Simulation summary

| crystal | case | method | remark | result |
|---|---|---|---|---|
| the reaction Al(CH3)2Cl* → Al(CH3)Cl* + CH3* on Al-terminated Al3Ta(110) | - | RPBE//rev-vdW-DF2 | this method puts whole depositions too far uphill | ΔrE for separately adsorbed species 0.09 eV |
| the reaction CHCHCHCCH* → CHCHCCH* + CH* on Si-terminated IrSi(011) (axes b < a < c) | - | optB88-vdW//rev-vdW-DF2 | not checked against measurements | ΔrE for separately adsorbed species 0.73 eV |
| dissociation of adsorbed HCHO into adsorbed CH2 and O on Mo/N-terminated β-Mo2N(001) | - | rev-vdW-DF2 | not checked against measurements | ΔrE for separately adsorbed species -0.47 eV |
| Si52N56H16 supercell representing Si-rich amorphous SiN:H with 13 at% H | reaction Si-N + HF → Si-F + H-N of one molecule with one Si-N bond, at one 1.71 Å bond picked as typical, with the attacked Si bonded to 1 H and 3 N, and the leaving N to 3 Si at angles of 115° and 118° to the bond | PBE0-D3(BJ) on r²SCAN+rVV10 geometries | the same calculation in r2SCAN+rVV10 missed its lab check on reaction energies; the glass is a bond-switching model; the attacked bond doesn't fully break | energy change on reaction, starting from the free gas and the gas-free glass (negative when favoured) 0.87 eV |